- (101) surface of α-cristobalite SiO₂ with 4.9 Q³ silanols/nm², band of the bend of OH bonded to Hf and Si (one mode per cell) at the reacting site before the step O-HfCl3* + H2O2 → O-HfCl2(OOH)* + HCl (earlier: HfCl4 binds at O-H and loses Cl as HCl), A_cell = 1.6 nm²: HSE06-D3(BJ) (remark: not checked against measurements) integrated IR absorption intensity per cell, polarised along the surface normal 150 km/mol
- Si₃H₈* → SiH₃SiHSiH₃* + H* on Ru/Si-terminated RuSi(110) (CsCl-type) with 12.3 O per nm² already adsorbed, lateral cell area: 0.97 nm²: harmonic transition-state theory on optB88-vdW//rev-vdW-DF2 (remark: the same calculation in rev-vdW-DF2 missed its lab check on clean surfaces' barriers; the layer has a lower arrangement that the search missed; the barrier may be too high, as the path starts above the reactants' lowest state; the surface itself rearranges; counts from the reactant's rearranged layer; the top may be too high, as its layer is in a higher form than the reactant's; the search may have missed a lower arrangement of the layer; may include a further rebuilding of the surface; a lower path, on which other bonds change too, may exist; any barrier to entering the layer is left out) common logarithm of the reaction probability per surface collision from the gas phase at 300 °C, layer blocking not included -5.4